Crystal, Symmetry, Case, Functional, Remark, Result
amorphous phase of In-Ga-Zn-O with 3:1:2 cation stoichiometry, -, "O atom (bonded to 3 In and 1 Zn; 3.30 Å from the defect) at interstitial H (charge +1; as a hydroxyl; nearest metals In at 2.6 Å, In at 2.7 Å, In at 2.8 Å, Ga at 2.8 Å and In at 2.9 Å)", r²SCAN, "not checked against measurements; a learned potential made the glass; without the cell's charged background, about 0.2 eV higher per unit of positive charge; with the core hole its sign may differ", initial-state ΔBE(O 1s) vs. the O mean in the defect-free film 0.09 eV; initial-state oxygen 1s core-electron binding energy minus that of the same atom without the defect 0.36 eV
the reaction Mo(N(CH3)2)2* → Mo(N(CH3)2)* + N(CH3)2* on Mo/N-terminated β-Mo2N(001), -, -, harmonic transition-state theory on optB88-vdW//rev-vdW-DF2, the same calculation in rev-vdW-DF2 missed its lab check on barriers; the saddle has no imaginary mode on a rigid slab; an earlier saddle may be higher, "log10 of the forward rate constant in s⁻¹ at 200 °C 0.9; log10 of the forward rate constant in s⁻¹ at 300 °C 3.0; log10 of the forward rate constant in s⁻¹ at 400 °C 4.5; log10 of the site-normalized backward rate constant in s⁻¹ at unit coverages, 300 °C 11.0"
gas-phase HCl activation by NiCl2 through oxidative addition to yield NiHCl3, -, -, CCSD(T)//ωB97X-D3(BJ), "the same calculation in ωB97M-V missed its lab check on transition metals' reaction enthalpies; a species has a lower, rearranged form", 298 K reaction enthalpy 203.4 kJ/mol
intermetallic V4Zn5, I4/mmm, -, rev-vdW-DF2, -, nearest-neighbour V-V distance 2.515 Å; closest V-Zn contact 2.670 Å; nearest-neighbour Zn-Zn distance 2.557 Å
amorphous phase of In-Ga-Zn-O with 1:4:1 cation stoichiometry, -, "In atom (bonded to 4 O; to 5 O without the defect; 3.93 Å from the defect) at an O vacancy holding one H (charge -1; as H on metal; the missing O was bonded to 1 In and 2 Ga; nearest metals Ga at 1.7 Å, In at 1.8 Å, Ga at 2.3 Å, Ga at 3.2 Å and Ga at 3.3 Å)", HSE06 on r²SCAN geometries, "such values missed their lab check, which had only other elements; a learned potential made the glass; metals trap two of the electrons, and in HSE06 such forms are almost never as stable as charge +1", ¹¹⁵In quadrupole coupling C_Q (eQV_zz/h) 335 MHz
SiO* → O* + Si* step on silicon-terminated Mo5Si3(110), -, -, harmonic transition-state theory on RPBE//rev-vdW-DF2, -, "log10 of the forward rate constant in s⁻¹ at 200 °C 9.6; log10 of the forward rate constant in s⁻¹ at 300 °C 10.1; log10 of the forward rate constant in s⁻¹ at 400 °C 10.6; log10 of the site-normalized backward rate constant in s⁻¹ at unit coverages, 300 °C 7.8; base-10 logarithm of the reactive sticking coefficient at 300 °C 0.0"
bixbyite Y2O3, -, "Va_O defect, charge -1, spin 1/2, about C1 symmetry, nucleus: Y with 6 O at 2.25 to 2.34 Å, 3.85 Å from the atom with the most spin", HSE06, "hardly checked against measurements for such a metal; the orbital term is left out, and may be large; the isotropic part lacks core polarization", ⁸⁹Y principal hyperfine coupling constant (smallest in magnitude) -10.6 MHz; yttrium-89 principal hyperfine coupling of intermediate magnitude -11.0 MHz; ⁸⁹Y principal hyperfine coupling constant (largest in magnitude) -13.2 MHz
[Ce(C4H4O6)(H2O)6]+ (solvent: water), -, "dodecahedral, doublet, ligand bound by 2 carboxyl O, protonated at alcohol O ×2; ligand, in any protonation state: L-tartrate", B3LYP-D4/C-PCM with no outer waters, -, O–H bond length of the H with the most positive partial charge 0.971 Å; E_ZPE 613.2 kJ/mol; coordination number of the Ce center 8
anatase TiO2 supercell of 8 formula units with 4 In and 4 Ta substituting for Ti, -, "lowest-energy configuration in the search, zero-stress geometry, symmetry P2/c", r²SCAN+rVV10, not checked against measurements, oxygen character of the valence-band-edge states 0.96; proportion of the conduction band edge derived from tantalum states 0.62; proportion of the conduction band edge derived from indium states 0.31; proportion of the conduction band edge derived from oxygen states 0.07
cubic Sc2O3, Ia-3, "interstitial H, charge -1", r²SCAN, -, "Sc Bader charge (mean of 3 atoms, 2.1 Å from defect centre) 2.06 e; q_Bader(Sc) for one atom 2.3 Å from the defect center 2.07 e; O Bader charge (mean of 3 atoms, 2.3 Å from defect centre) -1.36 e; O Bader charge (mean of 3 atoms, 2.4 Å from defect centre) -1.37 e; O Bader charge (mean of 3 atoms, 3.4 Å from defect centre) -1.39 e; Sc Bader charge (mean of 2 atoms, 3.7 Å from defect centre) 2.07 e"
bare Mo(110) surface, -, "reaction Ru(tmm)(CO)3 → C7H5O3Ru* + H* (by C-H scission; Ru(tmm)(CO)3 = tricarbonyl(trimethylenemethane)ruthenium) at a full inhibitor layer of butanal (bound by butanal → C4H7O* + ½ H2; 5.9 per nm²), less one molecule per cell,, simulation cell cross-section 1.54 nm²", r²SCAN+rVV10, "an unconfirmed saddle; the inhibitors move aside, over an unknown barrier", Bader charge on the reacting Mo atom in the transition state 0.31 e; Bader charge on the reacting C atom in the transition state -0.47 e; Bader charge on the reacting H atom in the transition state -0.14 e
"aqueous conversion of [Hf(H3SiO4)(OH)3(H2O)2] (octahedral, singlet, ligand bound by 1 O, protonated at O ×3) to [Hf(H3SiO4)(OH)3(H2O)3] (capped octahedral, singlet, ligand bound by 1 O, protonated at O ×3)", -, "balanced by liquid water; ligand, in any protonation state: silicate", ωB97M-V/SMD//B3LYP-D4 with 12 explicit outer waters and a learned potential's vibrations, not checked against measurements; unsure by about 10 kJ/mol, Gibbs energy change under standard-state conditions at 25 °C 16.0 kJ/mol
La-substituted wurtzite Al0.83Sc0.17N (4.17% cation-site substitution), -, "σ = 0, single SQS configuration, Al38Sc8La2N48", LDA, the same calculation in r2SCAN+rVV10 missed its lab check, high-frequency dielectric constant perpendicular to the c axis 5.24; high-frequency dielectric constant parallel to the c axis 5.39
amorphous phase of In-Ga-Zn-O with 3:1:1 cation stoichiometry, -, "O atom (bonded to 1 In, 1 Ga and 2 Zn; 2.34 Å from the defect) at an O vacancy holding two H (charge 0; as two H on metals; the missing O was bonded to 3 In and 1 Ga; nearest metals Ga at 1.8 Å, In at 2.3 Å, In at 2.7 Å, In at 2.7 Å and In at 3.4 Å)", r²SCAN, such values missed their lab check; a learned potential made the glass, ¹⁷O C_Q -2.02 MHz; EFG tensor asymmetry 0.56
"Hf0.5Zr0.5O2 with the monoclinic P21/c structure, Mg acceptors on 3.12% of the cation sublattice, O-site vacancies (1.56%) providing charge compensation", -, "coherent with the (001) plane of the polar phase at 0% biaxial strain, in its own most stable orientation, one SQS supercell (Zr16Hf15MgO63)", r²SCAN+rVV10, -, ECN of O 3.4; mean bond length at O sites 2.129 Å
NbNiGe (niobium nickel germanide), Pnma, "r2SCAN-relaxed structure, b < a < c", r²SCAN, -, "resistivity–mean free path product for transport along a, constant-λ approximation 13.5 ×10⁻¹⁶ Ω m²; product of bulk resistivity and electron mean free path for current along b, with constant mean free path 29.3 ×10⁻¹⁶ Ω m²; product of bulk resistivity and electron mean free path for current along c, with constant mean free path 21.0 ×10⁻¹⁶ Ω m²; ρ×λ figure of merit (constant mean free path, from the isotropic average of the conductivity tensor) 19.2 ×10⁻¹⁶ Ω m²"